Simulation summary

Formula, Space group, Case, Theory, Remark, Result, lab value
BaHfSiO5, "C2/c, No. 15", -, r2SCAN+D3(BJ)-ATM, -, electron effective mass m* 0.83 m_e, -
YCuAl5, "P4/mmm, No. 123", -, r2SCAN+rVV10, -, atomic volume 17.6 Å³ per atom, -
ScTiNO2, I212121, -, hybrid DFT (HSE06), -, crystal density 4.316 g/cc; average nearest-neighbor distance 1.988 Å; cell parameter a 5.199 Å; b 5.410 Å; c 7.598 Å; ⟨d⟩ from the Sc site to its 5 NNs 2.154 Å, -
Zr3PtSe8, P-3m1, at 6 GPa, r2SCAN+D3(BJ), without LO-TO splitting, highest optical phonon frequency at Γ 286 1/cm, -
TaNbCo6Al4, "I4/mmm, No. 139", -2.25% biaxial strain in the (001) plane, DFT (r2SCAN), -, cell parameter a 3.849 Å; c 19.12 Å; crystal density 8.622 g/cc; average nearest-neighbor distance 2.459 Å; minimum first-shell coordination distance d_min of Ta 2.661 Å; longest Ta–X distance (X = first-shell neighbor) 2.721 Å, -
Sc3Pt2Zn, "P4/mmm, No. 123", -, HISS, -, C44 68.49 GPa; Hill-averaged Poisson ratio 0.272; v_L (polycrystal) 4.708 km s⁻¹; transverse elastic wave velocity in the polycrystal 2.633 km s⁻¹; Debye temperature from elastic constants 333.0 K, -
YCu2Ga2, "I4/mmm, No. 139", -, DFT-PBEsol, -, basal-plane resistivity scaling figure of merit (ρ_0λ) 8.857 10⁻¹⁶ Ω m²; ρλ along the c-axis 12.40 10⁻¹⁶ Ω m²; Hill-averaged Poisson ratio 0.328; v_L (polycrystal) 4.732 km s⁻¹; transverse elastic wave velocity in the polycrystal 2.394 km s⁻¹; Debye temperature from elastic constants 313.8 K, -
dreyerite (BiVO4), -, +0.8% uniaxial strain along [100], DFT (r2SCAN), -, lowest q = 0 optical phonon frequency ν_opt (minus sign if imaginary) 64.43 1/cm, -
Ca2Bi3, "Immm, No. 71", -, PET-OMat-S (machine-learned potential), -, atomic volume 33.1 Å³ per atom, -
wurtzite BeTe, -, +1.2% biaxial strain in the (0001) plane, DFT (r2SCAN), -, cell parameter a 4.037 Å; c 6.566 Å; crystal density 4.896 g/cc; average nearest-neighbor distance 2.463 Å; minimum first-shell coordination distance d_min of Be 2.463 Å; longest Be–X distance (X = first-shell neighbor) 2.471 Å, unstrained BeTe (F-43m): density 5.09 g/cm³
Ba2SrCl6, "P-62m, No. 189", -, hybrid DFT (HSE06), -, calculated VBM–CBM gap 5.74 eV, -
K2Na2GeO4, "C2/m, No. 12", -, SCAN, doubtful: it includes the strain energy of another functional's geometry, formation energy from the elements -1.54 eV/atom, -
Ag2ZnSiS4, I-42m, -, hybrid DFT (HSE06), -, electron effective mass m* 0.23 m_e, -
V2MoRu, Fm-3m, -, DFT-PBEsol, without LO-TO splitting, highest optical phonon frequency at Γ 255 1/cm, -
KSnH, "P2_1/m, No. 11", -, PBEsol+SOC, -, K_0 16 GPa, -
chalcopyrite LiInSe2, I-42d, -, r2SCAN+D3(BJ)-ATM, without LO-TO splitting, highest optical phonon frequency at Γ 358 1/cm, -